DFT results

TaNbN [Cm] by PBEsol -> density of electronic states g(E) within roughly 0.4 eV on either side of the Fermi level 0.387 states/eV per atom